First-principles data

Calculations on a 2D form of HfSTe [No. 11] (1L) with rev-vdW-DF2 yield a N(E) within ~0.2 eV of EF of 0.150 states/eV per atom.

With DFT (PBEsol), we obtain for the (0 0 1) surface plane of Hf₂Ta₂C₃ [No. 12] (15.9 Å slab) a workfunction of 3.9 eV.

With HSEsol+SOC, we obtain for RaZnPF [No. 129] a calculated lowest direct bandgap of 0.970 eV.

Calculations on a neutral P vacancy in NaCl-type ytterbium monophosphide (32-atom supercell, P-rich conditions) with PET-OMat-S (machine-learned potential) yield a defect formation energy of 2.6 eV.

With r2SCAN meta-GGA, we obtain for LaPdCuSn₂ [No. 67] an a of 6.378 Å, a b of 6.402 Å and a unit cell dimension c of 10.85 Å.

With DFT (PBEsol), we obtain for Cs₅CuBi₂ [No. 166] a bulk modulus K of 13 GPa.

Calculations on the (1 1 0) surface plane of VAu₈ [No. 139] (18.5 Å slab) with MACE-MPA-0 (machine-learned potential) (remark: not the ground state) yield a surface energy of 0.8 J m-2.

Calculations on Al₂Te₅ [No. 87] with HSE06 hybrid DFT yield a calculated electronic band gap of 1.9 eV.

Calculations on Na₄BeAlSi₄O₁₂Cl [No. 82] with SCAN0 yield a calculated largest spacing between adjacent energy levels near the Fermi level of 7.468 eV and a calculated energy of the lowest unoccupied state relative to the highest occupied state of 7.468 eV.

With DFT (PBEsol), we obtain for the (11-20) surface plane of CoPtNiAl [No. 160] (6.7 Å slab) a workfunction of 4.7 eV.

Calculations on Na₂MoCl₂F₄ [No. 12] with DFT (PBEsol) (remark: doubtful: the cell and its end members may not have kept one structure) yield a mixing enthalpy with respect to P-31m Na₂MoF₆ and P-31m Na₂MoCl₆ of -36.59 meV per atom.

With r2SCAN+D3(BJ)-ATM+SOC, we obtain for the (11-20) surface plane of Na₂ThF₆ [No. 162] (5.6 Å slab) a conduction band minimum below the vacuum level of 1.6 eV.

Calculations on the (1 0 0) surface plane of TeSe₅ [No. 5] (15.8 Å slab) with HSE06@PBE yield an IP of 5.8 eV.

With rev-vdW-DF2, we obtain for ordered PtS₀.₅Se₀.₇₅Te₀.₇₅ [No. 6] a N(E) within ~0.4 eV of EF of 0.295 states/eV per atom.

With HISS, we obtain for the (10-10) surface plane of MgHfSn₂ [No. 166] (5.7 Å slab) a workfunction of 3.9 eV.

With BLYP, we obtain for the (101) surface of HfTa2Al2 [P4/mbm] (10.8 Å film) a N(E) within ~0.2 eV of EF of 0.750 states/eV per atom.